DFT results

PBEsol predicts that Nb on the W site in calcium wolframate in I41/amd (1 in 6) has a substitution energy of 1.60 eV.
PBEsol+D3(BJ) gives Mg on the Sb site in BaAgSbSe3 in P21/m (1 in 4) (remark: doubtful: it includes the strain energy of another functional's geometry) a substitution energy of -1.51 eV.
r2SCAN gives Ge substituting for Al (site 1 of 3) in RuCu4Al10 in I4/mmm (1 in 20) a substitution energy of 0.40 eV.
HSE06 predicts that Si on the B site in BaScB2O6 in R-3 (1 in 8) has a substitution energy of -2.11 eV.
LDA gives Ge on the As site in Cu3AsSSe3 in Cm (1 in 4) (remark: doubtful: it includes the strain energy of another functional's geometry) a substitution energy of -1.03 eV.
r2SCAN gives S substituting for N (site 5 of 6) in Sc2GaAl3N6 in P3m1 (1 in 24) (remark: doubtful: it includes the strain energy of another functional's geometry) a substitution energy of 2.97 eV.
MACE-MPA-0+D3(BJ) (machine-learned potential) gives S on the O site (site 1 of 2) in MgAl2TiO6 (magnesium aluminum titanium oxide) in R3 (1 in 24) a substitution energy of 4.89 eV.
PBEsol gives P on the As site (site 1 of 2) in dicobalt arsenide in P-62m (1 in 9) a substitution energy of -1.50 eV.